{"formula": "ZnCdMg14O16", "sg": "Pmmm, no. 47", "xc": "r2SCAN", "electronic permittivity": 3.24, "ionic permittivity": 8.42, "refractive index": 1.80, "birefringence": 0.018, "reflectance below the gap": 0.082, "electronic polarisability [Å³ per formula unit]": 31.5}
{"formula": "Bi2Ba2O2Se3", "sg": "C2/m, no. 12", "xc": "r2SCAN and r2SCAN+rVV10", "electronic permittivity": 8.07, "ionic permittivity": 31.1, "refractive index": 2.84, "birefringence": 1.017, "reflectance below the gap": 0.230, "electronic polarisability [Å³ per formula unit]": 39.7}